Simulation summary

We ran r2SCAN ΔSCF on HSE06 geometries on an In atom (bonded to 5 O at 2.11 to 2.25 Å; 2.4 Å from the defect's centre; 0.1 Å into the amorphous In3GaZn2O8 from the interface) at an O vacancy (charge +2; 0.7 Å into the amorphous In3GaZn2O8 from the interface) in a stack of amorphous HfO2 on amorphous In3GaZn2O8 (remark: atoms' shifts narrowly missed their lab check; one small model of the interface; not converged with the cell's size) and found that its core-level shift (CLS) of In 3d from its mean binding energy inside the pristine (defect-free) amorphous In3GaZn2O8 is 1.05 eV.
When an In atom (neighbours O at 2.09, 2.15, 2.16 and 2.21 Å; H at 1.74 Å; nearest metal Zn at 3.12 Å; 1.74 Å from the defect) at an O vacancy holding one H (charge -1; as H on metal; the missing O was bonded to 4 In; nearest metals In at 2.0 Å, In at 2.0 Å, In at 2.5 Å, In at 2.5 Å and Zn at 3.4 Å) in In-Ga-Zn oxide (amorphous, 10:1:1 metal atomic ratio) is calculated with LAK ΔSCF on r2SCAN geometries (remark: not checked against measurements; a learned potential made the glass; it may ionize in a larger cell; metals trap two of the electrons, and in HSE06 such forms are almost never as stable as charge +1; without the cell's charged background, about 0.2 eV higher per unit of positive charge), the In 3d core-level binding energy shift relative to the In average in the defect-free film is -0.38 eV.
We ran LAK ΔSCF on r2SCAN geometries on an In atom (with a share of the trapped electrons; neighbours O at 2.07, 2.30 and 2.31 Å; nearest metal In at 2.80 Å; 1.41 Å from the defect) at an O vacancy with one H 3.0 Å away (charge -1; as H on metal; the missing O was bonded to 2 In and 1 Zn; the metals nearest to the vacant site are In at 1.4 Å, In at 2.4 Å, Zn at 2.6 Å, Ga at 3.1 Å and In at 3.7 Å) in low-density a-InGaZnO4 model with ρ = 4.75 g·cm⁻³ (remark: not checked against measurements; a learned potential made the glass; metals trap two of the electrons, and in HSE06 such forms are almost never as stable as charge +1; without the cell's charged background, about 0.2 eV higher per unit of positive charge) and found that its In 3d core-level binding energy shift relative to the In average in the defect-free film is -0.40 eV.
When an In atom (bonded to 5 O at 2.03 to 2.24 Å; 2.9 Å from the defect's centre; 2.5 Å into the amorphous In2O3 from the interface) at an O vacancy with added NH (charge +5; spin moment 1 μB; 1.3 Å into the amorphous In2O3 from the interface) in a stack of amorphous HfO2 on amorphous In2O3 is calculated with HSE06 ΔSCF (remark: atoms' shifts narrowly missed their lab check; one small model of the interface; the mean of any spin-split line; includes a wider rearrangement of the stack; atoms move off their sites; the passivant doesn't stay bonded at the defect), the XPS binding-energy shift of In 3d from the same atom's defect-free value is 1.13 eV.
We ran r2SCAN ΔSCF on an In atom (neighbours O at 2.09, 2.16, 2.19, 2.23 and 2.32 Å; H at 1.87 Å; nearest metal In at 3.00 Å; 1.87 Å from the defect) at interstitial H (charge -1; as H on metal; nearest metals In at 1.9 Å, In at 1.9 Å, In at 2.5 Å, In at 3.1 Å and In at 3.4 Å) in amorphous In-Zn oxide (In:Zn = 2:1) (remark: not checked against measurements; a learned potential made the glass; the structure isn't a minimum in HSE06; usually not the lowest form at this charge; includes a lasting rearrangement of the glass; without the cell's charged background, about 0.2 eV higher per unit of positive charge) and found that its In 3d core-level binding energy shift relative to the In average in the defect-free film is 0.01 eV.
We ran HSE06 ΔSCF on r2SCAN geometries on the metal atom (of those within 4 Å) whose 1s level changes most at interstitial H (charge +1) in In-Ga-Zn oxide (amorphous, 4:1:1 metal atomic ratio) (remark: not checked against measurements; a learned potential made the glass; without the cell's charged background, about 0.2 eV higher per unit of positive charge; some sites aren't minima in HSE06; some sites include a lasting rearrangement of the glass) and found that its In 3d BE shift vs. the defect-free film's In mean (average of the 10 sites with 5 O as bonded neighbors) is 0.30 eV and its In 3d BE shift vs. the defect-free film's In mean (average of the 12 sites with 6 O as bonded neighbors) is 0.17 eV.
When an In atom (with a share of the trapped electrons; neighbours O at 2.08, 2.22, 2.26, 2.45 and 2.46 Å; nearest metal Zn at 2.58 Å; 4.91 Å from the defect) at interstitial H (charge -1; as a hydroxyl; nearest metals Zn at 2.4 Å, Ga at 2.4 Å, Zn at 2.4 Å, Zn at 2.7 Å and Ga at 3.1 Å) in In-Ga-Zn oxide (amorphous, 2:1:3 metal atomic ratio) is calculated with r2SCAN ΔSCF (remark: not checked against measurements; a learned potential made the glass; it may ionize in a larger cell; metals trap two of the electrons, and in HSE06 such forms are almost never as stable as charge +1; without the cell's charged background, about 0.2 eV higher per unit of positive charge), the In 3d core-level binding energy shift relative to the In average in the defect-free film is -1.04 eV.
We ran HSE06 ΔSCF on r2SCAN geometries on an In atom (with a share of the trapped electrons; neighbours O at 2.16, 2.18, 2.19, 2.25 and 2.53 Å; nearest metal In at 2.85 Å; 3.92 Å from the defect) at interstitial H (charge -1; as a hydroxyl; nearest metals In at 2.6 Å, In at 2.7 Å, In at 2.8 Å, In at 3.5 Å and In at 3.6 Å) in amorphous form of In2O3 (remark: not checked against measurements; a learned potential made the glass; the structure isn't a minimum in HSE06; it may ionize in a larger cell; metals trap two of the electrons, and in HSE06 such forms are almost never as stable as charge +1; includes a lasting rearrangement of the glass; without the cell's charged background, about 0.2 eV higher per unit of positive charge) and found that its In 3d core-level binding energy shift relative to the In average in the defect-free film is -0.14 eV.
When an In atom (with a share of the trapped electrons; neighbours O at 2.31, 2.39, 2.41 and 2.45 Å; nearest metal Ga at 3.32 Å; 2.78 Å from the defect) at interstitial H (charge -1; as a hydroxyl; nearest metals Zn at 2.4 Å, Ga at 2.6 Å, In at 2.7 Å, In at 2.8 Å and Ga at 3.0 Å) in In-Ga-Zn oxide (amorphous, 2:3:1 metal atomic ratio) is calculated with r2SCAN ΔSCF (remark: not checked against measurements; a learned potential made the glass; it may ionize in a larger cell; metals trap two of the electrons, and in HSE06 such forms are almost never as stable as charge +1; without the cell's charged background, about 0.2 eV higher per unit of positive charge), the In 3d core-level binding energy shift relative to the In average in the defect-free film is -0.99 eV.
When an In atom (with a share of the trapped electrons; neighbours O at 2.14, 2.19, 2.23, 2.27 and 2.44 Å; nearest metal Ga at 3.14 Å; 2.06 Å from the defect) at an O vacancy (charge 0; the missing O was bonded to 2 In and 2 Ga; nearest metals Ga at 1.6 Å, In at 2.1 Å, Ga at 2.2 Å, In at 2.4 Å and Ga at 3.4 Å) in amorphous InGaO_x (In/Ga = 2/1) is calculated with HSE06 ΔSCF on r2SCAN geometries (remark: not checked against measurements; a learned potential made the glass; the structure isn't a minimum in HSE06), the In 3d core-level binding energy shift relative to the In average in the defect-free film is -0.08 eV.
We ran HSE06 ΔSCF on r2SCAN geometries on an In atom (with a share of the trapped electrons; neighbours O at 2.15, 2.21, 2.28 and 2.58 Å; nearest metal In at 2.79 Å; 4.69 Å from the defect) at interstitial H (charge -1; as a hydroxyl; nearest metals Ga at 2.4 Å, In at 2.8 Å, In at 3.0 Å, In at 3.2 Å and Ga at 3.2 Å) in In-Ga-Zn oxide (amorphous, 3:2:1 metal atomic ratio) (remark: not checked against measurements; a learned potential made the glass; it may ionize in a larger cell; metals trap two of the electrons, and in HSE06 such forms are almost never as stable as charge +1; includes a lasting rearrangement of the glass; without the cell's charged background, about 0.2 eV higher per unit of positive charge) and found that its In 3d core-level binding energy shift relative to the In average in the defect-free film is -0.10 eV.
We ran HSE06 ΔSCF on r2SCAN geometries on an In atom (neighbours O at 2.12, 2.17, 2.18, 2.22 and 2.38 Å; H at 1.95 Å; nearest metal In at 3.06 Å; 1.92 Å from the defect) at an O vacancy holding one H (charge +1; as H on metal; the missing O was bonded to 3 In; nearest metals In at 1.9 Å, In at 2.0 Å, In at 2.1 Å, In at 3.6 Å and In at 3.7 Å) in amorphous InZnO_x (In/Zn = 5/1) (remark: not checked against measurements; a learned potential made the glass; without the cell's charged background, about 0.2 eV higher per unit of positive charge) and found that its In 3d core-level binding energy shift relative to the In average in the defect-free film is 0.42 eV.
When a random atom in In-Ga-Zn oxide (amorphous, 1:2:1 metal atomic ratio) (free of defects) is calculated with r2SCAN ΔSCF (remark: not checked against measurements; a learned potential made the glass), the average In 3d binding energy shift of 16 sites with respect to the In average in the defect-free film is 0.05 eV, the In 3d BE shift vs. the defect-free film's In mean (lowest of 16 sites) is -0.56 eV, the highest In 3d core-level shift among 16 sites, relative to the mean In 3d binding energy of the defect-free film is 0.60 eV, the In 3d XPS BE shift variability between sites (1 SD, n = 16) is 0.34 eV, the In 3d BE shift vs. the defect-free film's In mean (average of the 8 sites with 5 O as bonded neighbors) is 0.23 eV and the In 3d BE shift vs. the defect-free film's In mean (average of the 7 sites with 6 O as bonded neighbors) is -0.13 eV.
We ran LAK ΔSCF on r2SCAN geometries on an In atom (neighbours O at 2.12, 2.15, 2.21, 2.34, 2.48 and 2.61 Å; H at 1.87 Å; nearest metal In at 3.28 Å; 1.87 Å from the defect) at an O vacancy holding two H (charge 0; as two H on metals; the missing O was bonded to 3 In and 1 Ga; nearest metals In at 2.1 Å, Ga at 2.2 Å, In at 2.3 Å, In at 2.4 Å and In at 3.3 Å) in amorphous InGaO_x (In/Ga = 3/1) (remark: not checked against measurements; a learned potential made the glass) and found that its In 3d core-level binding energy shift relative to the In average in the defect-free film is 0.01 eV.
We ran PBEsol ΔSCF on HSE06 geometries on an In atom (bonded to 3 O at 2.03 to 2.18 Å and 1 In at 2.75 Å; 2.9 Å from the defect's centre; 1.1 Å into the amorphous InGaZnO4 from the interface) at an O vacancy with added H (charge +1; 1.3 Å into the amorphous SiO2 from the interface) in a stack of SiO2 on InGaZnO4 (both amorphous) (remark: atoms' shifts narrowly missed their lab check; one small model of the interface; includes a wider rearrangement of the stack; atoms move off their sites; the passivant doesn't stay bonded at the defect; a lower structure may be missing) and found that its core-level shift (CLS) of In 3d from its mean binding energy inside the pristine (defect-free) amorphous InGaZnO4 is 0.67 eV, its indium 3d chemical shift excluding final-state screening, referred to the average photoemission line inside the amorphous InGaZnO4 film without the defect is 0.97 eV and its final-state contribution to the In 3d core-level shift relative to the mean line inside defect-free amorphous InGaZnO4 is -0.30 eV.
When an In atom (with a share of the trapped electrons; neighbours O at 2.10, 2.10 and 2.19 Å; nearest metal In at 3.02 Å; 1.81 Å from the defect) at an O vacancy (charge 0; the missing O was bonded to 2 In and 2 Zn; nearest metals In at 1.8 Å, In at 1.9 Å, Zn at 2.0 Å, Zn at 2.6 Å and Ga at 3.7 Å) in In-Ga-Zn oxide (amorphous, 5:1:6 metal atomic ratio) is calculated with HSE06 ΔSCF on r2SCAN geometries (remark: not checked against measurements; a learned potential made the glass), the In 3d core-level binding energy shift relative to the In average in the defect-free film is -0.80 eV.
We ran LAK ΔSCF on r2SCAN geometries on an In atom (neighbours O at 2.10, 2.12, 2.18, 2.21, 2.24 and 2.27 Å; nearest metal Zn at 3.14 Å; 3.05 Å from the defect) at interstitial H (charge +1; as a hydroxyl; nearest metals In at 2.6 Å, In at 2.7 Å, In at 2.8 Å, Zn at 3.0 Å and In at 3.1 Å) in amorphous InZnO_x (In/Zn = 1/1) (remark: not checked against measurements; a learned potential made the glass; without the cell's charged background, about 0.2 eV higher per unit of positive charge) and found that its In 3d core-level binding energy shift relative to the In average in the defect-free film is 0.16 eV.
We ran LAK ΔSCF on r2SCAN geometries on an In atom (with a share of the trapped electrons; neighbours O at 2.05, 2.21 and 2.22 Å; nearest metal Zn at 2.71 Å; 3.73 Å from the defect) at interstitial H (charge -1; as a hydroxyl; nearest metals In at 2.7 Å, Zn at 2.7 Å, Zn at 2.7 Å, Ga at 2.9 Å and Zn at 3.0 Å) in In-Ga-Zn oxide (amorphous, 2:1:2 metal atomic ratio) (remark: not checked against measurements; a learned potential made the glass; metals trap two of the electrons, and in HSE06 such forms are almost never as stable as charge +1; includes a lasting rearrangement of the glass; without the cell's charged background, about 0.2 eV higher per unit of positive charge) and found that its In 3d core-level binding energy shift relative to the In average in the defect-free film is -0.37 eV.
We ran r2SCAN ΔSCF on the metal atom (of those within 4 Å) whose 1s level changes most at interstitial H (charge +1) in amorphous In-Ga-Zn oxide (In:Ga:Zn = 5:1:3) (remark: not checked against measurements; a learned potential made the glass; without the cell's charged background, about 0.2 eV higher per unit of positive charge; some sites aren't minima in HSE06; some sites include a lasting rearrangement of the glass) and found that its mean In 3d core-level binding-energy shift over 14 In sites (relative to the In mean in the defect-free film) is 0.23 eV, its lower end of the range of In 3d binding-energy shifts ΔE_b at 14 In sites (zero at the In mean of the film without defects) is -0.20 eV, its In 3d core-level binding energy shift relative to the In average in the defect-free film (maximum over 14 sites where the atom is In) is 0.78 eV, its In 3d BE shift vs. the defect-free film's In mean (average of the 9 sites with 5 O as bonded neighbors) is 0.27 eV, its In 3d BE shift vs. the defect-free film's In mean (average of the 5 sites with 6 O as bonded neighbors) is 0.16 eV and its mean Zn 2p core-level binding-energy shift over 8 Zn sites (relative to the Zn mean in the defect-free film) is 0.14 eV.
We ran LAK ΔSCF on r2SCAN geometries on a random atom in amorphous InZnO_x (In/Zn = 1/5) (free of defects) (remark: not checked against measurements; a learned potential made the glass) and found that its average In 3d binding energy shift of 12 sites with respect to the In average in the defect-free film is -0.19 eV, its In 3d BE shift vs. the defect-free film's In mean (lowest of 12 sites) is -0.57 eV, its highest In 3d core-level shift among 12 sites, relative to the mean In 3d binding energy of the defect-free film is 0.34 eV, its In 3d XPS BE shift variability between sites (1 SD, n = 12) is 0.28 eV, its In 3d BE shift vs. the defect-free film's In mean (average of the 4 sites with 5 O as bonded neighbors) is -0.24 eV and its In 3d BE shift vs. the defect-free film's In mean (average of the 6 sites with 6 O as bonded neighbors) is -0.31 eV.
We ran HSE06 ΔSCF on r2SCAN geometries on an In atom (with a share of the trapped electrons; neighbours O at 2.15, 2.15, 2.23 and 2.34 Å; nearest metal Zn at 2.70 Å; 2.08 Å from the defect) at an O vacancy (charge 0; the missing O was bonded to 2 In and 1 Zn; nearest metals Zn at 1.2 Å, In at 1.9 Å, In at 2.1 Å, Zn at 3.2 Å and Zn at 3.4 Å) in amorphous InZnO_x (In/Zn = 1/3) (remark: not checked against measurements; a learned potential made the glass) and found that its In 3d core-level binding energy shift relative to the In average in the defect-free film is -0.22 eV.